Computed values

Q: What does r2SCAN with semicore states give for a Ga atom (bonded to 5 O at 1.88 to 2.02 Å) (the lower in coupling of 2 such) in amorphous InGaO_x (In/Ga = 1/2) (sample 5, generated by quenching, no defect introduced) (remark: such values missed their lab check; a learned potential made the glass)?
A: The gallium-71 quadrupolar coupling C_Q is -11.6 MHz.